Computed values

| formula | symmetry | system | theory | remark | result |
|---|---|---|---|---|---|
| Se8 Ta1 Zr3 | - | freestanding sheet | optPBE-vdW | - | electron work function 5.2 eV |
| As2 Pd1 Y1 | P4/nmm, #129 | (101) facet, 11.1 Å film | TM | - | calculated band gap 0.0 eV |
| Bi2 Li3 Sm1 | P-3m1, #164 | - | DFT (PBEsol) | doubtful | density of electronic states g(E) within roughly 0.2 eV on either side of the Fermi level 1.779 states/eV per atom |
| P1 Pt3 Sr1 | C2/m, #12 | Ar(i)[0] defect, 30-atom cell, from the pure elements | DFT (PBEsol) | - | E_form 4.8 eV |